Calculated properties

Ga₂Ti₂TaNbO₁₂ (space group Cmm2) was studied in r2SCAN+rVV10, where its heat of formation equals -2.89 eV/atom.
Within r2SCAN, Mn₂AlPN₄ (space group I4̄) is found to have a heat of formation of -0.95 eV/atom.
the scandium aluminum bromide ScAlBr₆ (space group C2) was studied in r2SCAN+rVV10, where its heat of formation equals -1.59 eV/atom.
LiHfZrIr₂CuSn₂ (space group R3m) was studied in r2SCAN+rVV10, where its heat of formation equals -0.68 eV/atom.
Within optB86b-vdW, the bismuth telluride Bi₅Te₄ (space group P3̄m1) is found to have a heat of formation of -0.13 eV/atom.
Within r2SCAN+rVV10, DySb3Se6 (space group P21/m) is found to have a heat of formation of -0.72 eV/atom.
Within HSE06, MgMnMo3O8 (space group P63mc) is found to have a heat of formation of -2.11 eV/atom.
Within r2SCAN+rVV10, the magnesium beryllium sulfide MgBe₄S₅ (space group I4̄) is found to have a heat of formation of -1.28 eV/atom.
Within r2SCAN+U, the nickel platinum oxide NiPtO₂ (space group Pmna) is found to have a heat of formation of -0.85 eV/atom.
the platinum aluminum oxide PtAlO₂ (space group R3̄m) was studied in r2SCAN, where its heat of formation equals -2.20 eV/atom.
Within r2SCAN+U, the chromium titanium oxide CrTiO₃ (space group Cc) is found to have a heat of formation of -2.75 eV/atom.
Within r2SCAN, CaAl₂SiS₆ (space group P1) is found to have a heat of formation of -1.29 eV/atom.